Formula, Case, Functional, Remark, Result
"magnesium-doped ZrO2 in the polar Pca2_1 phase, Mg on 3.12% of cation sites with compensating V_O on 1.56% of O sites", "(111)-oriented film at +1% biaxial strain, single Zr31MgO63 special quasirandom structure", r²SCAN+rVV10, -, mean net Bader charge of Mg 1.77 e; mean net Bader charge of Zr 2.69 e; mean net Bader charge of O -1.35 e
"orthorhombic antipolar Hf0.5Zr0.5O2 (space group No. 61, Pbca) containing magnesium on 3.12% of its cation sites and charge-balancing oxygen vacancies on 1.56% of its O sites", "in-plane lattice fixed to the polar phase's (111) plane at 0% biaxial strain, most stable orientation of this phase, one Zr16Hf15MgO63 special quasirandom structure", r²SCAN+rVV10, -, mean net Bader charge of Mg 1.77 e; mean net Bader charge of Hf 2.73 e; mean net Bader charge of Zr 2.69 e; mean net Bader charge of O -1.36 e
charge-compensated Mg-doped tetragonal HfO2 (P42/nmc) with Mg on 3.12% of cation sites and vacancies on 1.56% of O sites, "in-plane lattice fixed to the polar phase's (001) plane at 0% biaxial strain, most stable orientation of this phase, one Hf31MgO63 special quasirandom structure", r²SCAN+rVV10, "the tetragonal cell is distorted, and is tetragonal only on average", mean net Bader charge of Mg 1.77 e; mean net Bader charge of Hf 2.73 e; mean net Bader charge of O -1.37 e
wurtzite-type ZnO with magnesium substituted on 66.7% of the cation sites, "(0001)-oriented film at -1% biaxial strain, single Mg32Zn16O48 special quasirandom structure", r²SCAN+rVV10, -, mean net Bader charge of Mg 1.73 e; mean net Bader charge of Zn 1.26 e; mean net Bader charge of O -1.58 e